{"compound": "RuCo2NiSi8", "space_group": "Cm", "system": "+6.75% shear strain between [001] and [010]", "method": "r²SCAN", "average DOS within approximately ±0.4 eV of the Fermi level [states/eV per atom]": 0.324, "shear stress τ [GPa]": 4.735}
{"compound": "ordered Zr0.375Hf0.125Ti0.5Si", "space_group": "#25", "method": "revPBE", "formation energy from the elements [eV per atom]": -0.50}